Computed values

HSE06 predicts that Pt_Ge in Ge (neutral charge state) (remark: rough, as its electronic state depends on the k-points) has a shortest Pt–Ge distance around Pt (×4) of 2.40 Å.